First-principles data

We ran PBEsol on ordered GaSb0.5PAs0.5 (Imm2) and found that its heat of formation is -0.07 eV/atom.